a C vacancy near the interface of SiO2 on the polar faces of 4H-SiC (model 3), 6.4 Å into the 4H-SiC from interface 1, the Si face, (0001), of 4H-SiC against SiO2, at a site bonded to 4 Si / HISS (remark: one site in one model; shallow levels aren't counted) / stable charge state q at EF = EV (4H-SiC): 2 e / stable charge state for EF at the 4H-SiC conduction band minimum: -2 e